monoclinic RbAtBr4 in C2/c by r2SCAN + spin-orbit coupling → spin splitting of the valence band 0.00 meV, spin-splitting parameter α of the valence band 0.00 eV Å, magnitude of the conduction-band spin splitting 0.00 meV, CB spin-splitting coefficient α 0.00 eV Å